[DFT (LDA)] Co2BrCl5 [Amm2, no. 38] (remark: doubtful: it includes the strain energy of another functional's geometry): enthalpy of mixing ΔH_mix from the P63/mcm end members CoCl3 and CoBr3 = -0.139 meV per atom